First-principles data

a free-standing (011) film of 8 cation layers cut from polar orthorhombic (Pca21) ZrO2, polar axis c, with 1 × (O replaced by N on the positive face and H⁺ added on the negative face) per 38 Å² cell / r2SCAN+rVV10 (remark: not checked against measurements) / effective coordination number in cation layer 1 (counted from the polarization's positive face) 5.2 / effective coordination number in cation layer 2 (counted from the polarization's positive face) 6.6 / effective coordination number in cation layer 3 (counted from the polarization's positive face) 6.8 / effective coordination number in cation layer 4 (counted from the polarization's positive face) 6.7 / effective coordination number in cation layer 5 (counted from the polarization's positive face) 6.7 / effective coordination number in cation layer 6 (counted from the polarization's positive face) 6.7
free-standing Hf0.5Zr0.5O2 slab (parent phase: polar orthorhombic Pca21, orientation: (111), cation layers: 5), polar axis: c, cation order: alternating Hf/Zr planes, biaxial strain: +1.5%, adsorbates: none / r2SCAN+rVV10 (remark: not checked against measurements) / effective coordination number in cation layer 1 (counted from the polarization's positive face) 5.5 / effective coordination number in cation layer 2 (counted from the polarization's positive face) 6.6 / effective coordination number in cation layer 3 (counted from the polarization's positive face) 6.5 / effective coordination number in cation layer 4 (counted from the polarization's positive face) 6.6 / effective coordination number in cation layer 5 (counted from the polarization's positive face) 5.6